Calculated properties

## Hf diffusion along the Σ5 (210)[001] symmetric tilt grain boundary in fcc Rh
DFT (PBEsol) results
remark: the same calculation in r2SCAN missed its lab check
energy of the substitutional Hf above the most stable state of Hf there: 0.00 eV
energy of the pair of substitutional Hf and a vacancy on Rh sites above the most stable state of Hf there: 0.32 eV
energy of the Hf interstitial or interstitialcy above the most stable state of Hf there: 1.09 eV